Computed values

BLYP+D3(BJ) run on Al4B2N4AsP [Cm] finished: calculated smallest valence-to-conduction band gap at the same k-point = 1.463 eV
DFT (r2SCAN) run on In3Ge [I4/mmm], fixed In3Sn cell finished: nearest-neighbor distance averaged over all atoms = 3.337 Å, average of the 12 shortest interatomic distances from the Ge site = 3.349 Å
DFT (r2SCAN) run on WPtAg [P4/nmm], biaxial ε∥ = +1.2%, (001) plane finished: electronic density of states near the Fermi level (within about 0.2 eV) = 0.399 states/eV per atom, strain energy per atom = 5.387 meV/atom, average in-plane stress (σxx + σyy)/2 (tensile > 0) = 4.316 GPa
MACE-MPA-0 (machine-learned potential) run on CdZnSi2SbP3 [P1], at 4 GPa (remark: without LO-TO splitting) finished: maximum zone-center phonon frequency (no LO-TO splitting) = 454 cm-1